compound & space group & case & theory & remark & isotropic part of the fluorine-19 hyperfine coupling [MHz] & b(¹⁹F) in A∥ = a + 2b [MHz] \\
\hline
quartz (silica) & No. 154 & pair made of a F interstitial defect and a F-on-O substitution ($\mathrm{F_{i}}$–$\mathrm{F_{O}}$), charge -1, spin 1/2, about C1 symmetry, nucleus: F with 1 Si at 1.74 Å, part of the defect, 2.19 Å from the atom with the most spin & HSE & this charge is never the stable one; in a test radical the isotropic part was over 25% off the all-electron value & 526 & 165 \\
4H-SiC & P63mc & F on C's site next to P on Si's site, 4H polytype, charge +1, spin 1/2, on the hexagonal site of Si and the quasi-cubic site of C, about C1 symmetry, nucleus: F with 2 Si at 1.77 Å, part of the defect, 2.58 Å from the atom with the most spin & PBEsol on HSE06 geometries & in a test radical the isotropic part was over 25% off the all-electron value & 390 & 32.3 \\
monoclinic hafnium oxide & No. 14 & pair made of a F interstitial defect and a C-on-O substitution ($\mathrm{F_{i}}$–$\mathrm{C_{O}}$), charge 0, spin 1/2, on the O site with 3 Hf at a mean 2.08 Å, about C1 symmetry, nucleus: F with 3 Hf at 2.17 to 2.45 Å and 1 O at 2.48 Å, part of the defect, 2.53 Å from the atom with the most spin & PBEsol on HSE06 geometries & a lower, rearranged state exists; in a test radical the isotropic part was over 25% off the all-electron value & 151 & 38.0 \\